First-principles data

With PBE, we obtain for HfTi2VO8 (space group Cmmm) (+0.8% biaxial strain in the (010) plane) (remark: doubtful: the average over energy may be far from the value at the Fermi level itself, and can even change the other way) a density of states within about 0.4 eV of the Fermi level of 0.266 states/eV per atom and a spin polarisation near the Fermi level of 94.73 %.
With PBE, we obtain for YPd3N2I2 (space group Cc) (-3% biaxial strain in the (001) plane) a density of states within about 0.4 eV of the Fermi level of 0.425 states/eV per atom, an energy relative to the unstrained cell of 8.342 meV/atom and a mean in-plane stress, positive in tension of -1.975 GPa.
With PBE, we obtain for Hf4AuAgAl6 (space group C2/m) (+2% biaxial strain in the (001) plane) (remark: doubtful: the average over energy may be far from the value at the Fermi level itself, and can even change the other way) a density of states within about 0.4 eV of the Fermi level of 0.654 states/eV per atom.
With PBE+D3(BJ), we obtain for TiSn3Se8 (space group P2/m) ((100)-plane biaxial strain: +1.5%) a density of states within about 0.4 eV of the Fermi level of 0.404 states/eV per atom, an energy relative to the unstrained cell of 3.363 meV/atom and a mean in-plane stress, positive in tension of 1.400 GPa.
With optB88-vdW, we obtain for Ti3W3Al2C4 (space group P-3m1) ((10-10)-plane biaxial strain: -1.5%) a density of states within about 0.4 eV of the Fermi level of 0.347 states/eV per atom.
With PBE, we obtain for MgCr4S8 (space group R3m) (+4.5% uniaxial strain along [11-20], other dimensions held) a density of states within about 0.4 eV of the Fermi level of 0.409 states/eV per atom, a spin polarisation near the Fermi level of 88.60 %, a largest spin moment on one atom of 2.827 μB, an energy relative to the unstrained cell of 10.36 meV/atom and a uniaxial stress, positive in tension of 3.838 GPa.
With r2SCAN, we obtain for Mn5Ga3Al2 (space group C2/m) (ferromagnetic configuration) a density of states within about 0.4 eV of the Fermi level of 0.491 states/eV per atom, a spin polarisation near the Fermi level of -29.75 % and a largest spin moment on one atom of 2.911 μB.
With PBEsol, we obtain for TaVN2 (space group P-6) a density of states within about 0.4 eV of the Fermi level of 0.234 states/eV per atom.
With PBEsol, we obtain for Fe9Pt2Pd (space group P4/mmm) a density of states within about 0.4 eV of the Fermi level of 1.109 states/eV per atom, a spin polarisation near the Fermi level of -53.49 % and a largest spin moment on one atom of 2.743 μB.
Calculations on NbMoSe4 (space group Pmma) (at p = 2 GPa) with rVV10 (remark: doubtful) yield a density of states within about 0.4 eV of the Fermi level of 0.516 states/eV per atom.
Calculations on Mo6NiS8 (space group R-3) (at p = 4 GPa) with PBEsol yield a density of states within about 0.4 eV of the Fermi level of 0.630 states/eV per atom, a spin polarisation near the Fermi level of -5.77 % and a largest spin moment on one atom of 0.141 μB.
Calculations on IrAl5 (space group R-3c) (lattice fixed to that of CoAl5) with BLYP yield a density of states within about 0.4 eV of the Fermi level of 0.424 states/eV per atom.
Calculations on TaCuAl (space group Amm2) with r²SCAN+SOC yield a density of states within about 0.4 eV of the Fermi level of 0.525 states/eV per atom.
Calculations on Zr3AlC2 (space group P63/mmc) (on the lattice of Ti3AlC2) with RPBE yield a density of states within about 0.4 eV of the Fermi level of 0.422 states/eV per atom.
Calculations on SnZnS2 (space group P4/mmm) with r2SCAN yield a density of states within about 0.4 eV of the Fermi level of 0.245 states/eV per atom.
Calculations on W2MoVS8 (space group Pmm2) ((010)-plane biaxial strain: -2%) with optB88-vdW yield a density of states within about 0.4 eV of the Fermi level of 0.243 states/eV per atom.
Calculations on PtNi6CuAl8 (space group Pmmm) with LDA yield a density of states within about 0.4 eV of the Fermi level of 0.343 states/eV per atom.
Calculations on Pd2NBr (space group P4_2) with r2SCAN yield a density of states within about 0.4 eV of the Fermi level of 0.566 states/eV per atom.
Calculations on WZrS2Te2 (space group Pm) with PBE+D3(BJ) yield a density of states within about 0.4 eV of the Fermi level of 0.321 states/eV per atom.
With r²SCAN+rVV10, we obtain for Pt2CoIrSi8 (space group R3m) a density of states within about 0.4 eV of the Fermi level of 0.198 states/eV per atom.
With PBE, we obtain for WMo2SnSe8 (space group P-6m2) a density of states within about 0.4 eV of the Fermi level of 0.194 states/eV per atom.
With PBE+D3(BJ), we obtain for InVTe4 (space group P21/m) (no spin) a density of states within about 0.4 eV of the Fermi level of 0.753 states/eV per atom and an energy relative to the ferromagnetic start of 127.2 meV per V atom.
Calculations on CrN (space group I4/mmm) with PW91 yield a density of states within about 0.4 eV of the Fermi level of 0.492 states/eV per atom and a largest spin moment on one atom of 2.214 μB. Measurements on CrN (orthorhombic, Pnma) find an ordered moment of 2.4 μB (for Cr).
Calculations on Pb3Zr2Se7 (space group I4/mmm) (lattice fixed to that of Pb3Zr2S7) with PBEsol yield a density of states within about 0.4 eV of the Fermi level of 0.270 states/eV per atom.
Calculations on PdO8ICl (space group R3) with rVV10 (remark: doubtful) yield a density of states within about 0.4 eV of the Fermi level of 0.477 states/eV per atom.
With rev-vdW-DF2, we obtain for Hf5ZrN6 (space group P-6m2) ((0001)-plane biaxial strain: -3%) a density of states within about 0.4 eV of the Fermi level of 0.282 states/eV per atom.
Calculations on WMo2ReS8 (space group Pmm2) (+0.75% uniaxial strain parallel to [001]) with optB88-vdW yield a density of states within about 0.4 eV of the Fermi level of 0.245 states/eV per atom, an energy relative to the unstrained cell of 0.549 meV/atom and a uniaxial stress, positive in tension of 1.256 GPa.
With PBEsol, we obtain for FeIr (space group R-3m) ((0001)-plane biaxial strain: +1.5%) (remark: doubtful: the average over energy may be far from the value at the Fermi level itself, and can even change the other way) a density of states within about 0.4 eV of the Fermi level of 0.934 states/eV per atom.
With PBE, we obtain for Au5Ag6Sn3 (space group P3m1) a density of states within about 0.4 eV of the Fermi level of 0.349 states/eV per atom.
Calculations on PtCu (space group C2) with PBEsol (remark: doubtful) yield a density of states within about 0.4 eV of the Fermi level of 0.714 states/eV per atom.
With LDA, we obtain for Hf2WVO8 (space group Cmmm) (-1% biaxial strain in the (100) plane) a density of states within about 0.4 eV of the Fermi level of 0.513 states/eV per atom, a spin polarisation near the Fermi level of 47.95 % and a largest spin moment on one atom of 2.172 μB.
Calculations on Nb2Co2CuAg (space group Pmma) (shear strain of +1.5% between the [100] and [010] directions) with r²SCAN+rVV10 yield a density of states within about 0.4 eV of the Fermi level of 0.954 states/eV per atom, a spin polarisation near the Fermi level of -0.52 % and a largest spin moment on one atom of 1.666 μB.